We ran HSE06 on the point defect Re_Hf in a-HfSiO4 (remark: this method missed its lab check; a learned potential made the glass; often inside a band) and found that its standard deviation over sites of the vertical level above valence band (charge +2 to +3) is 0.74 eV. We ran r²SCAN+rVV10 on a-Hf29.3Lu6.4Al4.4O29.9N29.9 (remark: a learned potential made the glass) and found that its harmonic heat capacity (500 K) is 0.301 J/(g K) and its harmonic heat capacity (600 K) is 0.311 J/(g K).